Calculated properties

With HISS + transition-state theory with a kT/h prefactor, we obtain for the •Si≡Si3 defect near the HfSiO4/Si(001) interface (0.5 Å into the Si from interface 2, the lower (001) face of Si against HfSiO4, total charge 0, reaction: Si• + H2 → Si-H + H) (remark: one path at one site in one model; the released atom ends up bonded, not free; an end point may not be fully relaxed; more than one step, with one saddle converged; the same calculation in HSE06 missed its lab check) a log10 kf (kf in s⁻¹, ZPE-corrected) at 125 °C of 1.1 and a log10 kf (kf in s⁻¹, ZPE-corrected) at 400 °C of 6.1.

Calculations on tin-doped SiGe (F-43m) with a dopant concentration of 7.3×10²⁰ atoms/cm³ (3.12% of the germanium replaced) (ordered alloy, periodic dopants in charge state q = 0, undoped lattice parameters from r2SCAN, w/o SOC) with HSE06 on r2SCAN geometries (remark: not checked against measurements) yield an energy of the L valley above the CBM (undoped) of 0.427 eV and a L-valley energy relative to the conduction band edge (doped minus undoped) of 0.020 eV.

Calculations on the reaction Ru(PhEt)(Et-chd·H)* + H2 → RuH(PhEt)(Et-chd·H)* + H* (with that H on an atom that held the fragment) on amorphous SiO2 with 4.1 OH per nm², carrying the product of O-H* + Ru(PhEt)(Et-chd) → O-Ru(PhEt)(Et-chd·H)* (1.45 nm² cell, gas at 10 Pa) with transition-state theory on rev-vdW-DF2//r2SCAN+rVV10 (remark: not checked against measurements; a lower path may exist; one patch of a glass that a learned potential made; other bonds change too; the precursor's own reaction is doubtful; the saddle may be that of another motion; the slab has a lower form; with estimated vibrations) yield a log10 k_fwd (k_fwd in s⁻¹, adsorbed reactant) at 250 °C of 4.7.

Calculations on a platinum substitutional on nickel (PtNi) in nickel monoaluminide (NiAl) (#221) with PBEsol on r2SCAN geometries (remark: not checked against measurements) yield a solution energy of Pt relative to bulk Pt and bulk Ni of -0.47 eV.

With optB88-vdW//rev-vdW-DF2, we obtain for NH3(a) + F(a) → NH2(a) + HF(a) on C54 TiSi2(111) (Si-terminated) (remark: the same calculation in rev-vdW-DF2 missed its lab check) an activation barrier with respect to the separately adsorbed reactants of 0.98 eV.

Calculations on the reaction [C3H7O]* + MoCl5 → Cl* + [C3H7O]MoCl4 at a full inhibitor layer of isopropanol (bound by iPrOH + OH* → C3H7O* + H2O; 3.6 per nm²), less one molecule per cell, on a-Al2O3 with a surface OH coverage of 7.2 per nm² (slab cell with a surface area of 1.11 nm²) with rev-vdW-DF2//r2SCAN+rVV10 (remark: not checked against measurements; an unconfirmed saddle; one patch of a glass that a learned potential made; the slab has a lower form) yield an apparent activation energy relative to the separated reactants of -0.68 eV and a transition-state energy relative to the adsorbed state of 0.12 eV.

With RPBE//rev-vdW-DF2, we obtain for acetylacetonate release AlH2(acac)* → AlH2* + acac* on molybdenum (110) (acac: acetylacetonate) (remark: DFT didn't follow the whole path) an Ea from the adsorbed reactant of 0.27 eV and a saddle-point energy with respect to the gaseous reactant of -1.17 eV.

Calculations on dissolved Ti in MoSi2 (I4/mmm) (rich limits set by the pure elements or spontaneous vacancies, ignoring other compounds) with RPBE on r2SCAN geometries (remark: the same calculation in r2SCAN missed its lab check; may not be converged with the cell's size; this route is in doubt) yield an equilibrium Ea for Mo-vacancy-assisted diffusion from the ground-state site, Mo-rich of 9.39 eV and an equilibrium activation energy for diffusion by the Mo vacancy mechanism, relative to its most stable site (Si-rich limit) of 7.87 eV.

With r2SCAN with HSE06 band edges, we obtain for a nitrogen substitutional on oxygen (NO) in ferroelectric orthorhombic zirconia (substitutional site 4a, first coordination shell 3 × Zr and 1 × O, average site-to-neighbour distance 2.23 Å) (remark: a charge may not be stable; an unsure finite-size correction; the carriers may be the host's own; the host's gap may be too narrow; this method missed its lab check) an E(+5/+4) - E_VBM of 0.28 eV and an E_CBM - E(+5/+4) of 5.21 eV.

With DFT-r2SCAN, we obtain for V_O containing one H in amorphous In_1Ga_1Zn_4O_x (Ga–H–Zn bridge in charge state +1, Ga–H 1.71 Å, H–Zn 1.74 Å, min. H···O separation 2.79 Å) (remark: a learned potential made the glass; this method's wavenumbers just missed their lab check) a largest harmonic wavenumber of the hydrogen vibrations of 1370 1/cm and a Bader charge of H of -0.45 e.

Calculations on a phosphorus substitutional on nitrogen (PN) in β-silicon nitride (nitrogen site having 3 silicon neighbours, mean distance 1.74 Å, excess of spin-up over spin-down worth 1 μB at charge +1 and 0 μB at charge 0, charge +1 relaxed to a metastable form) with HISS (remark: one charge is never the lowest (negative U); one vibration describes it poorly; such barriers missed their lab check, and real ones can be far lower) yield a hole capture barrier from Marcus theory (initial charge state 0) of 0.01 eV.

With rev-vdW-DF2, we obtain for CH2/RuAl(100) (Al-terminated) a net Bader charge of the adsorbate of -1.41 e, a Δφ on adsorption at 1.07 nm² per adsorbate of 0.41 eV and a highest-frequency harmonic mode of the adsorbate of 2957 1/cm.

With transition-state theory on r2SCAN+rVV10, we obtain for the reaction Si-H + H2O → Si-OH + H2 of one molecule with one Si-H bond in silicon (amorphous, hydrogenated, 10 at.% H, cell formula H12Si108) (at one 1.49 Å bond picked as typical, with the attacked Si bonded to H at 1.49, H at 1.49, Si at 2.30 and Si at 2.30 Å, and the leaving H to 1 Si) (remark: not checked against measurements; a learned potential made the glass; some cells of the glass have a lower form; no tunnelling or back reaction) a base-10 logarithm of the per-bond reaction rate in s⁻¹ under equilibrium with the gas phase (p = 1 bar, T = 400 °C) of -6.8 and a base-10 logarithm of the per-bond reaction rate in s⁻¹ under equilibrium with the gas phase (p = 1 bar, T = 900 °C) of -1.6.

With DFT-r2SCAN, we obtain for polar orthorhombic Hf0.5Zr0.5O2 (space group 29) with cation-site Mg at 3.12% and compensating O vacancies on 1.56% of the O sublattice ((001)-oriented film at +2% biaxial strain, single Zr16Hf15MgO63 special quasirandom structure) (remark: not checked against measurements) an a-axis length of 5.363 Å, a unit-cell parameter b of 5.150 Å and a unit-cell edge c of 5.036 Å.

Calculations on Ag on Ga's site in wurtzite GaN (P63mc) (net spin 3 μB at charge +1 and 2 μB at charge 0) with DFT-r2SCAN (remark: such energies were too low in their lab check) yield a vertical emission energy for radiative electron capture at charge state +1 of 1.75 eV and a Franck-Condon photoionization energy for hole release from charge +1 of 0.62 eV.

With rev-vdW-DF2//r2SCAN+rVV10, we obtain for the etch step HF(g) → F (on 1 W) + H (on 1 O) (HF splitting its H-F bond, starting over W and O) on bare monoclinic WO3(001) (1.08 nm² cell) (remark: not checked against measurements) an adsorption energy before reaction (negative if bound) of -0.69 eV and an energy change from the separated reactants to the product of -0.32 eV.